Computed values

formula & space group & system & method & remark & result \\
\hline
ordered Sn$_{0.5}$Ge$_{0.5}$Se$_{0.625}$Te$_{0.375}$ & Pm & - & r2SCAN-L & doubtful: it includes the strain energy of another functional's geometry & ΔE$_{f}$ -0.25 eV per atom \\
GaAg$_{6}$Au$_{5}$(001) surface & Immm & film thickness 6.0 Å & GGA-PBEsol & doubtful & near-Fermi-level density of states (DOS, window half-width ≈ 0.2 eV) 0.358 states/eV per atom \\
Y2RhSi2 & C2/m & Ag substituting for Rh, 1 in 6 & r²SCAN & - & unit-cell edge length a 10.55 Å; unit-cell parameter b 4.230 Å; c-axis lattice parameter 10.11 Å; average distance from the dopant site to its 4 nearest neighbors 2.624 Å; relative change in mean atomic volume 0.805 % \\
In$_{4}$Ba$_{9}$N & P$\bar{1}$ & neutral Ba vacancy defect (3-fold site), 28-atom supercell, referenced to the pure elements & GGA-PBEsol & - & E$_{form}$ 1.50 eV \\